First-principles data

We ran DD-PBE0 on HSE06 geometries on a Mo-on-Ti substitution (MoTi) in tetragonal STO (space group I4/mcm, No. 140) (charge -1, spin 3/2, about C4h symmetry, nucleus: Mo with 6 O at 2.02 Å, part of the defect and with the most spin) (remark: transition-metal guests' couplings missed their lab check; some of the distortion may be the host's own; the orbital term is left out, and may be large) and found that its isotropic ⁹⁵Mo hyperfine coupling a is 67.7 MHz and its axial ⁹⁵Mo hyperfine coupling b (A∥ = a + 2b) is 0.08 MHz.
We ran r2SCAN on HSE06 geometries on a Mo-on-Ti substitution (MoTi) in rutile (titania) (charge +1, spin 1/2, about Cs symmetry, nucleus: Mo with 6 O at 1.79 to 2.09 Å, part of the defect and with the most spin) (remark: transition-metal guests' couplings missed their lab check; its structure isn't quite that of the measured centre; the orbital term is left out, and may be large) and found that its isotropic ⁹⁵Mo hyperfine coupling a is 66.2 MHz and its axial ⁹⁵Mo hyperfine coupling b (A∥ = a + 2b) is 29.1 MHz.